initially bare 4H-SiC(11-20), after adsorbing 0.9 HBr per nm², 1.07 nm² cell by r2SCAN+rVV10 (remark: from a provisional projection) -> average Si-C back-bond ICOHP before surface modification (bonds that stay intact, surface Si that receives 1 added Br) -8.46 eV, mean ICOHP of the intact Si–C back bonds after modification, for surface Si bonded to 1 added Br -7.21 eV
diamond(111), with one H on each top C atom, after adsorbing 13.7 H per nm², periodic surface cell, 0.88 nm² in area by r2SCAN+rVV10 (remark: a rebuilt layer, which a real surface needn't reach; from a provisional projection) -> ICOHP_avg before modification (unbroken backbonds to C neighbors, lifted surface C coordinated to 2 added H) -10.78 eV, ICOHP averaged over the remaining back bonds to C after the modification step, for a lifted surface C bonded to 2 of the added H atoms -10.86 eV